DFT results

1. In2Ga3P4As (space group Imm2): DFT-PBEsol hole mass (harmonic mean over directions) 0.150 m_e, shear modulus (Hill average) 41.26 GPa, Young's modulus (Hill average) 104.2 GPa, highest zone-centre vibration of the computed cell 366.3 cm⁻¹, Poisson's ratio (Hill average) 0.263, Vickers hardness (empirical estimate) 6.230 GPa
2. Rb2PdO2 (space group Cmc21): DFT-PBEsol hole mass (harmonic mean over directions) 2.069 m_e, shear modulus (Hill average) 17.39 GPa, Young's modulus (Hill average) 47.30 GPa, Poisson's ratio (Hill average) 0.360, longitudinal speed of sound in a polycrystal 3.726 km/s
3. IrPSe (space group Pmn21): DFT-PBEsol hole mass (harmonic mean over directions) 0.339 m_e, shear modulus (Hill average) 101.0 GPa, Young's modulus (Hill average) 256.2 GPa, Poisson's ratio (Hill average) 0.268, longitudinal speed of sound in a polycrystal 5.664 km/s
4. Cs4AuCuAs2 (space group C2/m): r2SCAN+rVV10 hole mass (harmonic mean over directions) 0.992 m_e
5. Ga3AlBP5 (space group R3m): vdW-DF3-opt1 hole mass (harmonic mean over directions) 0.246 m_e
6. CsRbLi2Hg2S4 (space group Cmm2): r2SCAN+D3(BJ)-ATM (remark: doubtful) hole mass (harmonic mean over directions) 1.187 m_e
7. LaFClI (space group R3m): PBEsol+D3 hole mass (harmonic mean over directions) 0.785 m_e
8. ZnIn2HfO6 (space group R3): rMS-RPBEl hole mass (harmonic mean over directions) 1.531 m_e
9. B5PAsSb3 (space group R3m): DFT-PBEsol hole mass (harmonic mean over directions) 0.230 m_e
10. Rb2Mg2PBi (space group P4mm): DFT-r2SCAN hole mass (harmonic mean over directions) 0.514 m_e
11. Hf2TiS5Se (space group Cm): r2SCAN+D3(BJ) hole mass (harmonic mean over directions) 0.408 m_e
12. PtSiS3 (space group C2/m): rVV10 hole mass (harmonic mean over directions) 0.978 m_e, shear modulus (Hill average) 12.80 GPa, Young's modulus (Hill average) 33.95 GPa, Poisson's ratio (Hill average) 0.326
13. Au2CuPS4 (space group I-4): r2SCAN+D3(BJ) hole mass (harmonic mean over directions) 0.698 m_e
14. B7P3As2Sb2 (space group R3m): AK13 hole mass (harmonic mean over directions) 0.370 m_e
15. AgAlSnTe4 (space group I-4): BEEF-vdW hole mass (harmonic mean over directions) 0.230 m_e
16. ZnAl2HfN4 (space group I-42m): r2SCAN+SOC hole mass (harmonic mean over directions) 2.159 m_e
17. Cs2CaMgBi2 (space group P-4m2): mTASK hole mass (harmonic mean over directions) 0.859 m_e
18. CuIn5S4Se4 (space group P-42m): DFT-r2SCAN (remark: doubtful) hole mass (harmonic mean over directions) 1.478 m_e
19. CaSnSeTe (space group Pmm2): LAK hole mass (harmonic mean over directions) 0.088 m_e
20. CaTlSbBr6 (space group P312): DFT-r2SCAN hole mass (harmonic mean over directions) 1.324 m_e, highest zone-centre vibration of the computed cell 203.6 cm⁻¹
21. HfMo2O8 (space group P-3m1): vdW-DF2 (remark: doubtful) hole mass (harmonic mean over directions) 3.942 m_e
22. Na2BaSnO4 (space group I-42m): DFT-r2SCAN hole mass (harmonic mean over directions) 1.708 m_e, highest zone-centre vibration of the computed cell 638.1 cm⁻¹
23. CsK2InCl6 (space group R-3): BLYP (remark: doubtful) hole mass (harmonic mean over directions) 4.996 m_e
24. Rb2TaNbO6 (space group R3m): DFT (LDA) (remark: doubtful) hole mass (harmonic mean over directions) 1.403 m_e